DFT results

According to r²SCAN on r²SCAN+rVV10 geometries, the adsorbed product of the step O-H* + W(NtBu)2(NMe2)2 → O-W(NtBu)2(NMe2)* + HNMe2 on hydroxylated α-cristobalite SiO2(101) (single silanols, 4.9 OH/nm²) (θ = 0.61 nm⁻²) (remark: the product may have lower forms) has a shift of the vacuum level by the adsorbate (relative to the adsorbate-free surface) of -0.60 eV.